Simulation summary

r2SCAN+rVV10 gives the LiInHfS4(210) surface (No. 91) a surface energy of 0.7 J/m². DFT-r2SCAN gives the K3Bi2(AsO4)3(100) surface (No. 15) a surface energy of 0.6 J/m². r2SCAN+rVV10 gives the Sr3MgHfN4(101) surface (No. 52) a surface energy of 1.1 J/m². DFT-r2SCAN gives the In2AlI5(110) surface (No. 12) a surface energy of 0.0 J/m². r2SCAN+rVV10 gives the HoErOs4(0001) surface (No. 186) a surface energy of 2.7 J/m². r2SCAN+rVV10 gives the Bi2Se2S(301) surface (No. 62) a surface energy of 0.3 J/m². DFT-r2SCAN gives the BaPa3N3Te(001) surface (No. 129) a surface energy of 0.2 J/m². DFT-r2SCAN gives the (10-12) surface of Ca6RhCu3Zn2As6 (P-62m) (remark: perhaps lowered by a distortion) a surface energy of 0.9 J/m². DFT-r2SCAN gives the (101) surface of LaTaO4 (Pbca) (remark: perhaps lowered by a distortion) a surface energy of 1.2 J/m². DFT-r2SCAN predicts that the Y3Pt4(41-50) surface (No. 148) has a surface energy of 1.3 J/m². r2SCAN+rVV10 predicts that the PbCd9Be10Te20(101) surface (No. 82) (remark: may be polar) has a surface energy of 0.6 J/m². r2SCAN+rVV10 gives the Ga4Se3S(0001) surface (No. 186) a surface energy of 0.1 J/m². DFT-r2SCAN predicts that the Ir2Ga2Sn(021) surface (No. 60) has a surface energy of 1.3 J/m². DFT-r2SCAN gives the YIrCuIn(110) surface (No. 216) a surface energy of 1.1 J/m². DFT-r2SCAN predicts that the NbPtAl(001) surface (No. 63) has a surface energy of 2.3 J/m². DFT-r2SCAN predicts that the V3CP(130) surface (No. 63) has a surface energy of 1.5 J/m².